adlayer of atomic Si on Si-terminated MnP-type RhSi(011) (axes b < a < c), 1.58 nm² surface supercell; rev-vdW-DF2 (remark: not checked against measurements); E<sub>f</sub> per adsorbate at 16.4 nm⁻² (average, referenced to SiH<sub>4</sub>(g) and H<sub>2</sub>(g)) -0.25 eV; E<sub>f</sub> per adsorbate at 17.7 nm⁻² (average, referenced to SiH<sub>4</sub>(g) and H<sub>2</sub>(g)) -0.21 eV
atomic F adlayer on the Ni/Si-terminated NiSi(010) surface (b < a < c), 1.16 nm² surface supercell; optB88-vdW//rev-vdW-DF2 (remark: not checked against measurements); average formation energy per adsorbate at a coverage of 0.9 nm⁻², relative to gas-phase F<sub>2</sub> -4.33 eV; average formation energy per adsorbate at a coverage of 3.5 nm⁻², relative to gas-phase F<sub>2</sub> -4.32 eV; average formation energy per adsorbate at a coverage of 6.9 nm⁻², relative to gas-phase F<sub>2</sub> -4.29 eV
OH on Pt(111), 1.29 nm² surface supercell; optB88-vdW//rev-vdW-DF2; E<sub>f</sub> per adsorbate at 17.1 nm⁻² (average, referenced to H<sub>2</sub>O(g) and H<sub>2</sub>(g)) 0.76 eV
layer of adsorbed C5H5 on a Mo(111) slab, 1.2 nm² surface supercell; optB88-vdW//rev-vdW-DF2 (remark: not checked against measurements); E<sub>f</sub> per adsorbate at 0.8 nm⁻² (average, referenced to CH<sub>4</sub>(g) and H<sub>2</sub>(g)) 3.61 eV; E<sub>f</sub> per adsorbate at 1.7 nm⁻² (average, referenced to CH<sub>4</sub>(g) and H<sub>2</sub>(g)) 3.82 eV; E<sub>f</sub> per adsorbate at 2.5 nm⁻² (average, referenced to CH<sub>4</sub>(g) and H<sub>2</sub>(g)) 3.92 eV; E<sub>f</sub> per adsorbate at 3.3 nm⁻² (average, referenced to CH<sub>4</sub>(g) and H<sub>2</sub>(g)) 4.06 eV; E<sub>f</sub> per adsorbate at 4.2 nm⁻² (average, referenced to CH<sub>4</sub>(g) and H<sub>2</sub>(g)) 4.47 eV
Ti adatom layer on the Si-terminated (111) face of C54-type TiSi<sub>2</sub>, 1.36 nm² surface supercell; optB88-vdW//rev-vdW-DF2 (remark: not checked against measurements); average formation energy per adsorbed species at 0.7 per square nanometre, referred to solid titanium -0.22 eV; average formation energy per adsorbed species at 2.9 per square nanometre, referred to solid titanium -0.20 eV; average formation energy per adsorbed species at 17.6 per square nanometre, referred to solid titanium 0.00 eV
Al-terminated Al<sub>3</sub>Ta(110) with an adlayer of N(CH<sub>3</sub>)<sub>2</sub>, 1.4 nm² surface supercell; r2SCAN+rVV10//rev-vdW-DF2 (remark: not checked against measurements; the surface itself rearranges; at best metastable in rev-vdW-DF2; a forced packing, past saturation; may be far too high, as forms that rebuild the surface were set aside); integral formation energy per adsorbate at 7.2 nm⁻² coverage, vs. CH<sub>4</sub>(g), NH<sub>3</sub>(g) and H<sub>2</sub>(g) 2.32 eV
OH adlayer on the Si-terminated MoSi<sub>2</sub>(112) surface (tetragonal phase), 1.24 nm² surface supercell; r2SCAN+rVV10//rev-vdW-DF2 (remark: not checked against measurements); E<sub>f</sub> per adsorbate at 0.8 nm⁻² (average, referenced to H<sub>2</sub>O(g) and H<sub>2</sub>(g)) -1.48 eV; E<sub>f</sub> per adsorbate at 3.2 nm⁻² (average, referenced to H<sub>2</sub>O(g) and H<sub>2</sub>(g)) -1.38 eV; E<sub>f</sub> per adsorbate at 4.8 nm⁻² (average, referenced to H<sub>2</sub>O(g) and H<sub>2</sub>(g)) -1.33 eV
Si-terminated Mo<sub>3</sub>Si(110) with an adlayer of CH<sub>3</sub>O, 1.35 nm² surface supercell; rev-vdW-DF2 (remark: not checked against measurements; the surface itself rearranges; at best metastable in rev-vdW-DF2; may be far too high, as forms that rebuild the surface were set aside); integral formation energy per adsorbate at 13.3 nm⁻² coverage, vs. CH<sub>4</sub>(g), H<sub>2</sub>O(g) and H<sub>2</sub>(g) 1.05 eV; integral formation energy per adsorbate at 14.0 nm⁻² coverage, vs. CH<sub>4</sub>(g), H<sub>2</sub>O(g) and H<sub>2</sub>(g) 1.28 eV
atomic bromine adsorbed as a layer on Rh(111), 1.01 nm² surface supercell; r2SCAN+rVV10//rev-vdW-DF2 (remark: the slab's lower magnetic state isn't used); average formation energy per adsorbate at a coverage of 1.0 nm⁻², relative to gas-phase Br<sub>2</sub> -2.47 eV; average formation energy per adsorbate at a coverage of 3.0 nm⁻², relative to gas-phase Br<sub>2</sub> -2.46 eV; average formation energy per adsorbate at a coverage of 4.0 nm⁻², relative to gas-phase Br<sub>2</sub> -2.45 eV; average formation energy per adsorbate at a coverage of 5.0 nm⁻², relative to gas-phase Br<sub>2</sub> -2.37 eV; average formation energy per adsorbate at a coverage of 6.0 nm⁻², relative to gas-phase Br<sub>2</sub> -2.28 eV; average formation energy per adsorbate at a coverage of 7.0 nm⁻², relative to gas-phase Br<sub>2</sub> -2.19 eV
F-covered RhAl(110) surface with Al/Rh termination (atomic F adlayer), 1.01 nm² surface supercell; r2SCAN+rVV10//rev-vdW-DF2 (remark: not checked against measurements; the surface itself rearranges); average formation energy per adsorbate at a coverage of 9.9 nm⁻², relative to gas-phase F<sub>2</sub> -3.75 eV
N-covered NiAl(110) surface with Al/Ni termination (atomic N adlayer), 0.94 nm² surface supercell; r2SCAN+rVV10//rev-vdW-DF2 (remark: not checked against measurements; the surface itself rearranges; lies above a mixture of thinner and denser layers in rev-vdW-DF2); average formation energy per adsorbate at a coverage of 8.5 nm⁻², relative to gas-phase N<sub>2</sub> -0.25 eV
SiH<sub>3</sub>-covered Sc/Si-terminated ScSi(010) (c < a < b setting), 1.16 nm² surface supercell; RPBE//rev-vdW-DF2 (remark: not checked against measurements); E<sub>f</sub> per adsorbate at 6.0 nm⁻² (average, referenced to SiH<sub>4</sub>(g) and H<sub>2</sub>(g)) -0.18 eV; E<sub>f</sub> per adsorbate at 6.9 nm⁻² (average, referenced to SiH<sub>4</sub>(g) and H<sub>2</sub>(g)) 0.02 eV; E<sub>f</sub> per adsorbate at 7.7 nm⁻² (average, referenced to SiH<sub>4</sub>(g) and H<sub>2</sub>(g)) 0.10 eV
an adlayer of atomic F on N-terminated ε-TaN(10-11), 1.12 nm² cell; r2SCAN+rVV10//rev-vdW-DF2 (remark: not checked against measurements; the surface itself rearranges); average formation energy per adsorbate at a coverage of 14.3 nm⁻², relative to gas-phase F<sub>2</sub> -4.36 eV
Si-terminated NbSi<sub>2</sub>(10-12) with an adlayer of Nb atoms, 1.53 nm² surface supercell; optB88-vdW//rev-vdW-DF2 (remark: not checked against measurements; the surface itself rearranges; may be far too high, as forms that rebuild the surface were set aside); average formation energy per adsorbed species at 6.5 per square nanometre, referred to solid niobium 0.16 eV; average formation energy per adsorbed species at 7.8 per square nanometre, referred to solid niobium 0.17 eV
Al-terminated Al<sub>3</sub>Ti(110) with an adlayer of CH, 1.4 nm² surface supercell; rev-vdW-DF2 (remark: not checked against measurements); E<sub>f</sub> per adsorbate at 0.7 nm⁻² (average, referenced to CH<sub>4</sub>(g) and H<sub>2</sub>(g)) 1.23 eV; E<sub>f</sub> per adsorbate at 2.1 nm⁻² (average, referenced to CH<sub>4</sub>(g) and H<sub>2</sub>(g)) 1.25 eV; E<sub>f</sub> per adsorbate at 4.3 nm⁻² (average, referenced to CH<sub>4</sub>(g) and H<sub>2</sub>(g)) 1.31 eV; E<sub>f</sub> per adsorbate at 6.4 nm⁻² (average, referenced to CH<sub>4</sub>(g) and H<sub>2</sub>(g)) 1.38 eV
Si-terminated NiSi<sub>2</sub>(111) with an adlayer of SiCl, 1.15 nm² surface supercell; r2SCAN+rVV10//rev-vdW-DF2 (remark: not checked against measurements; the surface itself rearranges); integral formation energy per adsorbate at 6.9 nm⁻² coverage, vs. SiH<sub>4</sub>(g), HCl(g) and H<sub>2</sub>(g) -1.21 eV; integral formation energy per adsorbate at 7.8 nm⁻² coverage, vs. SiH<sub>4</sub>(g), HCl(g) and H<sub>2</sub>(g) -1.16 eV
CH<sub>3</sub>C overlayer on CoSi<sub>2</sub>(110) with both Co and Si exposed, 1.21 nm² surface supercell; rev-vdW-DF2 (remark: not checked against measurements); E<sub>f</sub> per adsorbate at 0.8 nm⁻² (average, referenced to CH<sub>4</sub>(g) and H<sub>2</sub>(g)) 1.62 eV; E<sub>f</sub> per adsorbate at 3.3 nm⁻² (average, referenced to CH<sub>4</sub>(g) and H<sub>2</sub>(g)) 1.81 eV; E<sub>f</sub> per adsorbate at 4.9 nm⁻² (average, referenced to CH<sub>4</sub>(g) and H<sub>2</sub>(g)) 1.87 eV; E<sub>f</sub> per adsorbate at 6.6 nm⁻² (average, referenced to CH<sub>4</sub>(g) and H<sub>2</sub>(g)) 1.91 eV
an adlayer of EtCp on Ru(10-15), 1.35 nm² cell; RPBE//rev-vdW-DF2 (remark: not checked against measurements; a forced packing, past saturation); E<sub>f</sub> per adsorbate at 3.7 nm⁻² (average, referenced to CH<sub>4</sub>(g) and H<sub>2</sub>(g)) 8.04 eV; E<sub>f</sub> per adsorbate at 4.4 nm⁻² (average, referenced to CH<sub>4</sub>(g) and H<sub>2</sub>(g)) 8.68 eV
an adlayer of atomic O on Ir(211), 1.09 nm² cell; r2SCAN+rVV10//rev-vdW-DF2; average formation energy per adsorbate at a coverage of 0.9 nm⁻², relative to gas-phase O<sub>2</sub> -2.71 eV; average formation energy per adsorbate at a coverage of 3.7 nm⁻², relative to gas-phase O<sub>2</sub> -2.42 eV; average formation energy per adsorbate at a coverage of 5.5 nm⁻², relative to gas-phase O<sub>2</sub> -2.12 eV; average formation energy per adsorbate at a coverage of 7.3 nm⁻², relative to gas-phase O<sub>2</sub> -1.95 eV; average formation energy per adsorbate at a coverage of 9.1 nm⁻², relative to gas-phase O<sub>2</sub> -1.80 eV; average formation energy per adsorbate at a coverage of 11.0 nm⁻², relative to gas-phase O<sub>2</sub> -1.75 eV
an adlayer of TiCp on Si-terminated TiSi(210) (axes b < c < a), 1.95 nm² cell; optB88-vdW//rev-vdW-DF2 (remark: not checked against measurements); ΔE<sub>f</sub> per adsorbate at 0.5 nm^-2 vs. Ti(s), CH<sub>4</sub>(g), H<sub>2</sub>(g), mean 4.20 eV; ΔE<sub>f</sub> per adsorbate at 1.0 nm^-2 vs. Ti(s), CH<sub>4</sub>(g), H<sub>2</sub>(g), mean 4.14 eV; ΔE<sub>f</sub> per adsorbate at 1.5 nm^-2 vs. Ti(s), CH<sub>4</sub>(g), H<sub>2</sub>(g), mean 4.15 eV; ΔE<sub>f</sub> per adsorbate at 2.1 nm^-2 vs. Ti(s), CH<sub>4</sub>(g), H<sub>2</sub>(g), mean 4.15 eV; ΔE<sub>f</sub> per adsorbate at 2.6 nm^-2 vs. Ti(s), CH<sub>4</sub>(g), H<sub>2</sub>(g), mean 4.14 eV; ΔE<sub>f</sub> per adsorbate at 3.1 nm^-2 vs. Ti(s), CH<sub>4</sub>(g), H<sub>2</sub>(g), mean 4.13 eV
layer of adsorbed C atoms on Si-terminated ZrSi<sub>2</sub>(021) (c < a < b setting), 0.92 nm² surface supercell; r2SCAN+rVV10//rev-vdW-DF2 (remark: not checked against measurements; the surface itself rearranges); E<sub>f</sub> per adsorbate at 8.7 nm⁻² (average, referenced to CH<sub>4</sub>(g) and H<sub>2</sub>(g)) 2.06 eV; E<sub>f</sub> per adsorbate at 10.9 nm⁻² (average, referenced to CH<sub>4</sub>(g) and H<sub>2</sub>(g)) 2.09 eV; E<sub>f</sub> per adsorbate at 12.0 nm⁻² (average, referenced to CH<sub>4</sub>(g) and H<sub>2</sub>(g)) 2.26 eV
adsorbed NH on the Al-terminated (001) surface of θ-CuAl<sub>2</sub>, 1.46 nm² surface supercell; RPBE//rev-vdW-DF2 (remark: not checked against measurements); E<sub>f</sub> per adsorbate at 0.7 nm⁻² (average, referenced to NH<sub>3</sub>(g) and H<sub>2</sub>(g)) -0.96 eV; E<sub>f</sub> per adsorbate at 2.7 nm⁻² (average, referenced to NH<sub>3</sub>(g) and H<sub>2</sub>(g)) -1.07 eV; E<sub>f</sub> per adsorbate at 5.5 nm⁻² (average, referenced to NH<sub>3</sub>(g) and H<sub>2</sub>(g)) -1.09 eV
an adlayer of atomic N on Cu(111), 0.9 nm² cell; rev-vdW-DF2; average formation energy per adsorbate at a coverage of 1.1 nm⁻², relative to gas-phase N<sub>2</sub> 1.29 eV
atomic oxygen adsorbed as a layer on W(110), 1.14 nm² surface supercell; r2SCAN+rVV10//rev-vdW-DF2; average formation energy per adsorbate at a coverage of 0.9 nm⁻², relative to gas-phase O<sub>2</sub> -4.49 eV; average formation energy per adsorbate at a coverage of 2.6 nm⁻², relative to gas-phase O<sub>2</sub> -4.52 eV; average formation energy per adsorbate at a coverage of 5.3 nm⁻², relative to gas-phase O<sub>2</sub> -4.53 eV; average formation energy per adsorbate at a coverage of 7.9 nm⁻², relative to gas-phase O<sub>2</sub> -4.48 eV; average formation energy per adsorbate at a coverage of 10.5 nm⁻², relative to gas-phase O<sub>2</sub> -4.42 eV; average formation energy per adsorbate at a coverage of 14.1 nm⁻², relative to gas-phase O<sub>2</sub> -4.26 eV